Calculated properties

When oxygen-site hydrogen (HO) (site 1 of 4) in HfW2TiO8 [No. 35] (6.25% H) is calculated with r2SCAN, the unit-cell parameter a is 6.815 Å, the lattice constant b is 6.863 Å, the unit-cell edge length c is 5.832 Å, the ⟨d⟩ from the doped site to its 3 NNs is 2.008 Å and the atomic volume change ΔΩ/Ω0 is -0.432 %. When tin-site antimony (SbSn) (next to 1 Ge, 1 Si and 2 Sn) in ordered Sn0.375Ge0.375Si0.25 [No. 6] (1 in 12) is calculated with r2SCAN (remark: doubtful), the energy of substitution is 0.2 eV. When Ca substituting for Sr in SrIrGe2 [C2/c] (1 in 8) is calculated with HISS, the electronic density of states near the Fermi level (within about 0.4 eV) is 0.352 states/eV per atom. We ran r2SCAN+SOC on the (110) surface of TiRh4Al5 [P4/mmm] (8.3 Å film) and found that its work function φ is 4.7 eV. When a neutral gallium-site vacancy (VGa) (site 2 of 3) in In2Ga5As2Sb5 [No. 44] (28-atom cell, from the pure elements) is calculated with r2SCAN+SOC (remark: doubtful: it includes the strain energy of another functional's geometry), the defect formation enthalpy ΔHf is 2.8 eV. When a neutral manganese-site vacancy (VMn) in Mn2FeC6N6 [No. 162] (30-atom cell) is calculated with SCAN+rVV10, the total magnetic moment per cell is 3 Bohr magnetons and the largest on-site spin moment is 4.427 Bohr magnetons. When LiP(010) surface [No. 14] (4.9 Å film) is calculated with r2SCAN+rVV10, the ionization energy is 4.3 eV. When a neutral Ir vacancy (next to 8 Co and 4 Ni) in Ir2RhCo4Ni [P4/mmm] (32-atom cell, from the pure elements) is calculated with PBEsol, the defect formation enthalpy ΔHf is 2.1 eV. When Ni2Ge3O8 [C2/m] is calculated with HSE06, the calculated energy band gap is 4.1 eV. We ran LAK on a neutral selenium-site vacancy (VSe) (site 3 of 3) in MgPb4Se5 [No. 12] (30-atom cell, from the pure elements) (remark: doubtful: it includes the strain energy of another functional's geometry) and found that its defect formation enthalpy ΔHf is 2.5 eV. When Zr8N3O2(110) surface [No. 12] (11.0 Å film) is calculated with HSE06, the work function φ is 3.0 eV. When Sn2As2Te5 [No. 164] is calculated with LDA, the calculated widest gap in the density of states around EF is 0.207 eV and the calculated HOMO-LUMO gap is 0.207 eV. We ran PBEsol on TiNbCN [No. 109] and found that its electronic density of states near the Fermi level (within about 0.4 eV) is 0.343 states/eV per atom. When Fe11Si [No. 65] is calculated with HSE06, the magnetic moment per atom is 2.4 μB/atom. When gallium-site indium (InGa) in Hf2GaC [No. 194] (1 in 8) is calculated with optB88-vdW (remark: doubtful: it includes the strain energy of another functional's geometry), the energy of substitution is 0.5 eV. When a neutral Ge-on-Si antisite in Ge2Si [C2221] (24-atom cell, Ge-rich) is calculated with r2SCAN, the defect formation enthalpy ΔHf is 0.5 eV. When a 2D slab of TiSn4S8Se2 [No. 12] (2 layers) is calculated with HSE06+D3(BJ), the calculated energy band gap is 1.0 eV. When the (10-10) surface of Ru5Ni [R32] (6.6 Å film) is calculated with BEEF-vdW, the work function φ is 4.7 eV. We ran r2SCAN on iridium-site gold (AuIr) in Y2IrSi [No. 5] (1 in 7) and found that its electronic density of states near the Fermi level (within about 0.4 eV) is 0.692 states/eV per atom. We ran optPBE-vdW on lanthanum-site yttrium (YLa) in La2Ru2CGe2 [No. 12] (1 in 8) (remark: doubtful: it includes the strain energy of another functional's geometry) and found that its energy of substitution is 0.1 eV. When Sc2O [I41/amd] is calculated with MACE-MPA-0 (machine-learned potential), the average volume per atom is 16 Å³ per atom. When TiV2MoO10 [No. 75] is calculated with r2SCAN, the unit-cell parameter a is 6.592 Å and the unit-cell edge length c is 4.125 Å. When a neutral oxygen interstitial defect (O_i) in Ba2ZnN2 [No. 139] (25-atom cell) is calculated with r2SCAN+rVV10, the total magnetic moment per cell is 2 Bohr magnetons and the largest on-site spin moment is 0.266 Bohr magnetons. We ran GW (G0W0@r2SCAN) on CaSb2O4 [No. 12] and found that its calculated widest gap in the density of states around EF is 4.158 eV and its calculated HOMO-LUMO gap is 4.158 eV. When a neutral magnesium-on-antimony antisite defect (MgSb) (4-fold site) in Sr2MgIr4Sb3 [No. 115] (30-atom cell, from the pure elements) is calculated with PBEsol, the defect formation enthalpy ΔHf is 1.1 eV. We ran PBEsol on antimony-site arsenic (AsSb) in Ti5CuSb3 [No. 193] (1 in 12) and found that its electronic density of states near the Fermi level (within about 0.4 eV) is 0.738 states/eV per atom. We ran r2SCAN+D3(BJ) on a sheet of BaRh2F12 [P-1] (2 layers) and found that its largest on-site spin moment is 1.064 Bohr magnetons. We ran PET-MAD-S 1.6 (machine-learned potential) on AgTeCl2F4 [No. 139] and found that its bulk elastic modulus is 42 GPa. When Hf6CoIn2 [P-62m] is calculated with PBEsol, the average volume per atom is 20 Å³ per atom. We ran SOGGA on Fe4Pt3Ni(110) surface [No. 123] (9.4 Å film) and found that its magnetic moment per atom is 1.7 μB/atom. When magnesium-site indium (InMg) in MgC2 [No. 136] (1 in 16) is calculated with r2SCAN+rVV10 (remark: doubtful: the cell's symmetry or starting geometry may have kept it from a lower structure), the calculated widest gap in the density of states around EF is 2.740 eV and the calculated HOMO-LUMO gap is 0.000 eV. We ran MACE-MPA-0 (machine-learned potential) on SrRuNiSi2 [No. 119] and found that its bulk elastic modulus is 70 GPa.